DFT results

We ran r2SCAN meta-GGA on BaCdGaNaS4 in I-4, No. 82 and found that its volume is 25 Å³/atom.